Simulation summary

Crystal & Symmetry & System & Method & Remark & Result \\
\hline
RhCu7 & Fm-3m & neutral Rh-on-Cu antisite (next to 10 Cu and 2 Rh), 32-atom cell & DFT (r2SCAN) & - & N(E) within ~0.4 eV of E$_F$ 0.475 states/eV per atom \\
hexagonal Ti$_2$TaB$_6$ & P6/mmm & - & DFT (LDA) & - & N(E) within ~0.4 eV of E$_F$ 0.226 states/eV per atom \\
cubic Fe$_7$InN$_2$ & Fm$\bar{3}$m & substitutional gallium on the indium site (GaIn), 1 in 4 & DFT-PBEsol & - & N(E) within ~0.4 eV of E$_F$ 1.109 states/eV per atom; near-E$_F$ spin polarization -24.89 %; M$_{tot}$ per cell 44.49 μ_B; largest on-site spin moment 3.032 μ_B \\
Ir3Rh2 & I4/mmm & - & WC & - & N(E) within ~0.4 eV of E$_F$ 1.122 states/eV per atom \\
cubic La$_3$Sb & Pm$\bar{3}$m & substitutional gallium on the antimony site (GaSb), 1 in 8 & hybrid DFT (HSE06) & - & N(E) within ~0.4 eV of E$_F$ 0.981 states/eV per atom \\
tetragonal TaVMoRu & P4mm & substitutional rhenium on the molybdenum site ($\mathrm{Re_{Mo}}$), 1 in 8 & HSE12s & - & N(E) within ~0.4 eV of E$_F$ 0.342 states/eV per atom \\
cubic Y$_3$NpSb$_4$ & Pm$\bar{3}$m & - & PBEsol+SOC & - & N(E) within ~0.4 eV of E$_F$ 0.867 states/eV per atom; largest on-site spin moment 3.337 μ_B; largest orbital moment magnitude on any atom 4.117 μ_B; enthalpy of mixing ΔH$_{mix}$ from the Fm$\bar{3}$m end members NpSb and YSb 4.652 meV per atom \\
rhombohedral PtAgF$_6$ & R$\bar{3}$ & - & DFT-PBEsol & - & N(E) within ~0.4 eV of E$_F$ 0.749 states/eV per atom \\
A15 Nb$_3$Ir & - & - & WC & - & N(E) within ~0.4 eV of E$_F$ 0.773 states/eV per atom \\
orthorhombic CuAgIn$_2$Sb$_2$S$_8$ & Imm2 & - & BEEF-vdW & - & N(E) within ~0.4 eV of E$_F$ 0.337 states/eV per atom; enthalpy of mixing ΔH$_{mix}$ from the Imma end members AgInSbS$_4$ and CuInSbS$_4$ 4.493 meV per atom \\
MgZr3N & Pm-3m & - & DFT (LDA) & - & N(E) within ~0.4 eV of E$_F$ 0.570 states/eV per atom \\
delafossite PdCoO2 & R-3m & Na substituting for Pd, 1 in 7 & DFT-PBEsol & - & N(E) within ~0.4 eV of E$_F$ 0.554 states/eV per atom \\
monoclinic Y$_2$IrSi$_2$ & C2/m & substitutional rhodium on the iridium site (RhIr), 1 in 6 & DFT-PBEsol & - & N(E) within ~0.4 eV of E$_F$ 0.601 states/eV per atom \\
rhombohedral TaS$_2$ & R$\bar{3}$m & - & GAM & - & N(E) within ~0.4 eV of E$_F$ 0.447 states/eV per atom \\
NbMo$_2$SSe$_5$ & - & neutral selenium vacancy (VSe) (site 1 of 5) in a sheet, 27-atom cell & DFT-PBEsol & - & N(E) within ~0.4 eV of E$_F$ 0.386 states/eV per atom \\
cubic RhPtSi & F$\bar{4}$3m & neutral antisite platinum on the rhodium sublattice (PtRh), 48-atom cell & hybrid DFT (HSE06) & - & N(E) within ~0.4 eV of E$_F$ 0.240 states/eV per atom \\
Zr2AlN & R-3m & - & DFT-PBEsol & - & N(E) within ~0.4 eV of E$_F$ 0.396 states/eV per atom \\
tetragonal SrZn$_2$AlSi & I4mm & neutral silicon vacancy (VSi), 25-atom cell & DFT (LDA) & - & N(E) within ~0.4 eV of E$_F$ 0.328 states/eV per atom \\
rhombohedral Ti$_2$InN & R3m & neutral boron in an interstitial position ($\mathrm{B_{i}}$), 28-atom cell & DFT (r2SCAN) & - & N(E) within ~0.4 eV of E$_F$ 0.496 states/eV per atom \\
cubic ScAgZn$_2$ & Fm$\bar{3}$m & - & optB88-vdW & - & N(E) within ~0.4 eV of E$_F$ 0.401 states/eV per atom \\
CoPdAs6 & C2/m & neutral O interstitial, 32-atom cell & HISS & doubtful & N(E) within ~0.4 eV of E$_F$ 0.270 states/eV per atom \\
La2IrIn8 & P4/mmm & neutral In interstitial, 33-atom cell & r²SCAN+SOC & - & N(E) within ~0.4 eV of E$_F$ 0.377 states/eV per atom \\
monoclinic Mn$_2$Fe$_3$Pt$_3$Ni$_8$ & Pm & substitutional molybdenum on the manganese site (MoMn) (next to 1 Fe, 1 Mn, 8 Ni and 2 Pt), 1 in 4 & SOGGA & - & N(E) within ~0.4 eV of E$_F$ 0.985 states/eV per atom; near-E$_F$ spin polarization -24.71 %; M$_{tot}$ per cell 35.62 μ_B; largest on-site spin moment 3.331 μ_B \\
tetragonal Zn$_3$GaO$_4$ & I$\bar{4}$2m & - & HISS & - & N(E) within ~0.4 eV of E$_F$ 0.088 states/eV per atom \\
Sc3HfC2Sb2 & P3m1 & Ti substituting for Sc (site 2 of 3), 1 in 12 & DFT (LDA) & - & N(E) within ~0.4 eV of E$_F$ 0.464 states/eV per atom \\
PdZrMoSe6 & Cm & neutral B interstitial, 27-atom cell & DFT (LDA) & - & N(E) within ~0.4 eV of E$_F$ 0.324 states/eV per atom \\
tetragonal Hf$_4$NiGe & I422 & - & MS-PBEl & - & N(E) within ~0.4 eV of E$_F$ 1.065 states/eV per atom \\
hexagonal Ca$_2$Zn$_3$Al & P6$_3$/mmc & - & DFT (r2SCAN) & - & N(E) within ~0.4 eV of E$_F$ 0.352 states/eV per atom \\
tetragonal Mg$_2$InBi & P4/mmm & - & rev-vdW-DF2 & - & N(E) within ~0.4 eV of E$_F$ 0.396 states/eV per atom \\
tetragonal RuPt$_2$CuAl$_8$ & P422 & substitutional cobalt on the platinum site (CoPt) (next to 8 Al and 2 Cu), 1 in 8 & DFT-PBEsol & doubtful: the cells may differ in a second way, such as a distortion that only some of them made, so their differences needn't come from the stated change & N(E) within ~0.4 eV of E$_F$ 0.457 states/eV per atom \\
1T-NbTe$_2$ & P$\bar{3}$m1 & substitutional bismuth on the niobium site (BiNb), 11.1% Bi & r²SCAN+D3(BJ) & doubtful: the cells may differ in a second way, such as a distortion that only some of them made, so their differences needn't come from the stated change & N(E) within ~0.4 eV of E$_F$ 0.490 states/eV per atom \\
HfZr2Pd & P4/mmm & neutral Hf interstitial, 32-atom cell & DFT (r2SCAN) & - & N(E) within ~0.4 eV of E$_F$ 0.927 states/eV per atom \\